Computed values

[LAK] PbO₂ in Pnma (remark: doubtful: the average over energy may be far from the value at the Fermi level itself, and can even change the other way): N(E) within ~0.4 eV of E_F = 0.525 states/eV per atom
[DFT (PBEsol)] PdNi₄ in C2/m: magnetic moment per atom = 0.58 Bohr magnetons per atom